Compound & Symmetry & Method & Result \\
\hline
PbSi7P10 & P1 & r²SCAN & electrons per atom (filled shells, Pb 6s) 1.9; band centre from the valence band top (filled shells, Pb 6s) -6.98 eV; electrons per atom (filled shells, Pb 6p) 1.7; band centre from the valence band top (filled shells, Pb 6p) -2.41 eV; electrons per atom (filled shells, Si 3p) 2.5; electrons per atom (filled shells, P 3p) 3.7 \\
C$_8$H$_8$N$_2$O$_4$ & No. 2 & r2SCAN+rVV10 & electrons per atom (filled shells, N 2p) 2.8; band centre from the valence band top (filled shells, N 2p) -6.63 eV \\
Ba$_2$LuCrO$_6$ & No. 225 & r2SCAN+U & electrons per atom (filled shells, Cr 3d) 3.9; band centre from the valence band top (filled shells, Cr 3d) -3.71 eV; electrons per atom (filled shells, O 2p) 5.0; band centre from the valence band top (filled shells, O 2p) -2.32 eV \\
CaB2S4 & Cc & r²SCAN & electrons per atom (filled shells, B 2p) 2.3; electrons per atom (filled shells, S 3p) 4.5; band centre from the valence band top (filled shells, S 3p) -2.61 eV \\
MnPuI$_6$ & No. 162 & r2SCAN+U+rVV10 & electrons per atom (filled shells, Mn 3d) 5.3; band centre from the valence band top (filled shells, Mn 3d) -3.85 eV; electrons per atom (filled shells, Pu 6d) 2.5; electrons per atom (filled shells, Pu 5f) 5.1; band centre from the valence band top (filled shells, Pu 5f) -1.47 eV; electrons per atom (filled shells, I 5p) 5.2 \\
Fe$_2$TcBr$_8$ & No. 12 & r2SCAN+U+rVV10 & electrons per atom (filled shells, Fe 3d) 6.2; band centre from the valence band top (filled shells, Fe 3d) -3.77 eV; electrons per atom (filled shells, Tc 4d) 5.3; band centre from the valence band top (filled shells, Tc 4d) -3.12 eV; electrons per atom (filled shells, Br 4p) 5.4; band centre from the valence band top (filled shells, Br 4p) -2.21 eV \\
Sc$_3$RhZn$_3$Ge$_2$ & No. 189 & r²SCAN & electrons per atom (filled shells, Ge 4s) 1.5; band centre from the Fermi level (filled shells, Ge 4s) -8.98 eV; electrons per atom (filled shells, Ge 4p) 3.7; band centre from the Fermi level (filled shells, Ge 4p) -2.80 eV \\
CaNiZn2 & Cmcm & r²SCAN & electrons per atom (filled shells, Ni 3d) 9.2; band centre from the Fermi level (filled shells, Ni 3d) -1.67 eV; electrons per atom (filled shells, Zn 3d) 10; band centre from the Fermi level (filled shells, Zn 3d) -7.32 eV \\
Hf$_3$NbFe$_2$ & No. 123 & r²SCAN & electrons per atom (filled shells, Hf 5d) 3.1; band centre from the Fermi level (filled shells, Hf 5d) -2.10 eV; electrons per atom (filled shells, Nb 4d) 4.4; band centre from the Fermi level (filled shells, Nb 4d) -1.61 eV; electrons per atom (filled shells, Fe 3d) 6.9; band centre from the Fermi level (filled shells, Fe 3d) -1.58 eV \\
Sc$_2$NiZnC & No. 123 & r²SCAN & electrons per atom (filled shells, Sc 3d) 2.0; band centre from the Fermi level (filled shells, Sc 3d) -2.23 eV; electrons per atom (filled shells, Ni 3d) 8.7; band centre from the Fermi level (filled shells, Ni 3d) -2.52 eV; electrons per atom (filled shells, Zn 3d) 9.9; band centre from the Fermi level (filled shells, Zn 3d) -7.41 eV \\
C19H16FeOS & P1 & r2SCAN+rVV10 & electrons per atom (filled shells, O 2p) 4.1; band centre from the valence band top (filled shells, O 2p) -5.41 eV; electrons per atom (filled shells, S 3p) 3.8; band centre from the valence band top (filled shells, S 3p) -4.30 eV \\
Rh$_2$InSi$_2$ & No. 139 & r²SCAN & electrons per atom (filled shells, Si 3p) 2.6; band centre from the Fermi level (filled shells, Si 3p) -5.39 eV \\